First-principles data

Pb2BiNbO6 [P4/mmm] | DFT-r2SCAN | average DOS within approximately ±0.2 eV of the Fermi level 0.196 states/eV per atom
delta-hafnium(III) nitride, at 10 GPa | PW91+SOC | average DOS within approximately ±0.2 eV of the Fermi level 0.299 states/eV per atom | avg. Fermi velocity vF 10.79 10⁵ m/s
HfMoSeTe3 [P3m1] | rSCAN | average DOS within approximately ±0.2 eV of the Fermi level 0.216 states/eV per atom
Mo4N3 [I4/mmm] | DFT-PBEsol | average DOS within approximately ±0.2 eV of the Fermi level 0.880 states/eV per atom
TaNbP2 [Imm2] | TPSS | average DOS within approximately ±0.2 eV of the Fermi level 0.172 states/eV per atom | avg. Fermi velocity vF 3.774 10⁵ m/s
YCo5 [P6/mmm] | LDA (VWN) | average DOS within approximately ±0.2 eV of the Fermi level 1.696 states/eV per atom | spin polarization around the Fermi energy -68.46 % | largest single-site spin moment (m_max) 1.421 μB [measured: ordered moment 1.72 μB (CaCu5 type, for Co, 3g site, neutron diffraction)]
IrNiGeSi [Pmc2_1] | DFT-PBEsol | average DOS within approximately ±0.2 eV of the Fermi level 0.348 states/eV per atom
AgInV2O6 [P4/mmm], at 16 GPa | DFT-PBEsol | average DOS within approximately ±0.2 eV of the Fermi level 0.391 states/eV per atom | spin polarization around the Fermi energy -2.20 %
TiZrC2 [R-3m] | DFT-PBEsol | average DOS within approximately ±0.2 eV of the Fermi level 0.155 states/eV per atom
LiScZr2 [Pmm2], at 6 GPa | DFT (LDA) | average DOS within approximately ±0.2 eV of the Fermi level 1.127 states/eV per atom | avg. Fermi velocity vF 2.540 10⁵ m/s
TaWSSe3 [P3m1], +1.5% biaxial strain in the (0001) plane | SCAN | average DOS within approximately ±0.2 eV of the Fermi level 0.428 states/eV per atom
Hf3Zr3C4 [P3m1] | DFT-r2SCAN | average DOS within approximately ±0.2 eV of the Fermi level 0.215 states/eV per atom